formula; functional; remark; result
F-43m ZnS(110) on Cmc21 Bi2GeO5(100), fit 2; r2SCAN+rVV10 with HSE06 band edges; -; "valence band discontinuity ΔEv (positive if higher in ZnS) 1.25 eV; conduction band discontinuity ΔEc (positive if higher in ZnS) 1.12 eV"
matlockite-type lead fluorobromide (001) with a cubic calcium selenide (100) overlayer; r2SCAN+rVV10 with HSE06 band edges; -; "valence band discontinuity ΔEv (positive if higher in CaSe) 2.14 eV; conduction band discontinuity ΔEc (positive if higher in CaSe) 1.73 eV"
cubic magnesium aluminate (111) with a trigonal barium zincate (0001) overlayer; r2SCAN+rVV10 with HSE06 band edges; -; "valence band discontinuity ΔEv (positive if higher in BaZnO₂) 1.02 eV; conduction band discontinuity ΔEc (positive if higher in BaZnO₂) -2.27 eV"
anti-Ruddlesden-Popper Ca₄P₂O (001) with a cubic barium oxide (100) overlayer; r2SCAN+rVV10 with HSE06 band edges; -; "valence band discontinuity ΔEv (positive if higher in BaO) -2.18 eV; conduction band discontinuity ΔEc (positive if higher in BaO) -0.987 eV"
rhombohedral RbDyO₂ (0001) with a hexagonal lead iodide (0001) [4H polytype] overlayer; r2SCAN+rVV10 with HSE06 band edges; 4f levels left out; "valence band discontinuity ΔEv (positive if higher in PbI₂) -2.17 eV; conduction band discontinuity ΔEc (positive if higher in PbI₂) -5.01 eV"
cubic lead sulfide (100) with a tetragonal lead chlorofluoride (001) overlayer; r2SCAN+rVV10 with HSE06 band edges; -; "valence band discontinuity ΔEv (positive if higher in PbClF) -3.23 eV; conduction band discontinuity ΔEc (positive if higher in PbClF) 0.612 eV"
monoclinic zinc tungstate (010) with a wolframite nickel tungstate (010) overlayer, coincidence cell 2; r2SCAN+rVV10 with HSE06 band edges; -; "valence band discontinuity ΔEv (positive if higher in NiWO₄) 0.700 eV; conduction band discontinuity ΔEc (positive if higher in NiWO₄) 0.239 eV"
hafnium oxide (011) (Pbca) with a hexagonal aluminum nitride (11-20) overlayer, coincidence cell 2; r2SCAN+rVV10 with HSE06 band edges; -; "valence band discontinuity ΔEv (positive if higher in AlN) 1.10 eV; conduction band discontinuity ΔEc (positive if higher in AlN) 0.739 eV"
orthorhombic iron diphosphide (101) with a cubic silicon (110) overlayer, coincidence cell 2; r2SCAN+rVV10 with HSE06 band edges; -; "valence band discontinuity ΔEv (positive if higher in Si) 0.272 eV; conduction band discontinuity ΔEc (positive if higher in Si) -0.226 eV"
P4/nmm SnO(001) on Pnma GeSe(001); r2SCAN+rVV10 with HSE06 band edges; -; "valence band discontinuity ΔEv (positive if higher in SnO) 0.289 eV; conduction band discontinuity ΔEc (positive if higher in SnO) -0.801 eV"
rhombohedral RbPrSe₂ (10-11) with a rhombohedral cadmium chloride (0001) overlayer, coincidence cell 2; r2SCAN+rVV10 with HSE06 band edges; 4f levels left out; "valence band discontinuity ΔEv (positive if higher in CdCl₂) -3.81 eV; conduction band discontinuity ΔEc (positive if higher in CdCl₂) -1.46 eV"
P-3m1 MgCl2(0001) on P42/nmc HgI2(001); r2SCAN+rVV10 with HSE06 band edges; -; "valence band discontinuity ΔEv (positive if higher in MgCl₂) -2.70 eV; conduction band discontinuity ΔEc (positive if higher in MgCl₂) 2.53 eV"
zircon-type calcium chromate (101) with a cubic cadmium selenide (110) overlayer; r2SCAN+rVV10 with HSE06 band edges; -; "valence band discontinuity ΔEv (positive if higher in CdSe) 1.73 eV; conduction band discontinuity ΔEc (positive if higher in CdSe) -0.435 eV"
tetragonal tellurium dioxide (101) with a tetragonal tin dioxide (110) overlayer; r2SCAN+rVV10 with HSE06 band edges; -; "valence band discontinuity ΔEv (positive if higher in SnO₂) -1.10 eV; conduction band discontinuity ΔEc (positive if higher in SnO₂) -2.37 eV"
cubic indium arsenide (110) with a cubic strontium chloride (111) overlayer; r2SCAN+rVV10 with HSE06 band edges; -; "valence band discontinuity ΔEv (positive if higher in SrCl₂) -3.25 eV; conduction band discontinuity ΔEc (positive if higher in SrCl₂) 3.11 eV"
orthorhombic AlGaN₂ (100) [wurtzite (11-20)] with a cubic silicon (110) overlayer; r2SCAN+rVV10 with HSE06 band edges; -; "valence band discontinuity ΔEv (positive if higher in Si) 2.17 eV; conduction band discontinuity ΔEc (positive if higher in Si) -1.10 eV"
rhombohedral alumina (0001) with a tin selenide (100) (Pnma) overlayer; r2SCAN+rVV10 with HSE06 band edges; -; "valence band discontinuity ΔEv (positive if higher in SnSe) 3.56 eV; conduction band discontinuity ΔEc (positive if higher in SnSe) -3.65 eV"
loellingite iron diarsenide (101) with a rock-salt magnesium oxide (100) overlayer; r2SCAN+rVV10 with HSE06 band edges; -; "valence band discontinuity ΔEv (positive if higher in MgO) -2.30 eV; conduction band discontinuity ΔEc (positive if higher in MgO) 3.07 eV"
F-43m InSb(110) on P-3m1 La2O2S(01-11); r2SCAN+rVV10 with HSE06 band edges; -; "valence band discontinuity ΔEv (positive if higher in InSb) 2.18 eV; conduction band discontinuity ΔEc (positive if higher in InSb) -1.81 eV"
Pmn21 AgCd2GaS4(100) on P42/mnm SnO2(110); r2SCAN+rVV10 with HSE06 band edges; -; "valence band discontinuity ΔEv (positive if higher in AgCd₂GaS₄) 2.10 eV; conduction band discontinuity ΔEc (positive if higher in AgCd₂GaS₄) 1.47 eV"
cubic lead sulfide (100) with a rock-salt potassium fluoride (100) overlayer; r2SCAN+rVV10 with HSE06 band edges; -; "valence band discontinuity ΔEv (positive if higher in KF) -4.24 eV; conduction band discontinuity ΔEc (positive if higher in KF) 3.71 eV"
α-B₆O (10-11) with a tetragonal Ba₂TiSi₂O₈ (100) overlayer; r2SCAN+rVV10 with HSE06 band edges; -; "valence band discontinuity ΔEv (positive if higher in Ba₂TiSi₂O₈) -2.89 eV; conduction band discontinuity ΔEc (positive if higher in Ba₂TiSi₂O₈) 0.171 eV"
I-42d CuInS2(101) on P63/mmc WS2(0001); r2SCAN+rVV10 with HSE06 band edges; -; "valence band discontinuity ΔEv (positive if higher in CuInS₂) 0.0704 eV; conduction band discontinuity ΔEc (positive if higher in CuInS₂) -0.245 eV"
tetragonal Rb₂CaH₄ (001) with a cubic barium sulfide (100) overlayer; r2SCAN+rVV10 with HSE06 band edges; -; "valence band discontinuity ΔEv (positive if higher in BaS) 0.557 eV; conduction band discontinuity ΔEc (positive if higher in BaS) -0.805 eV"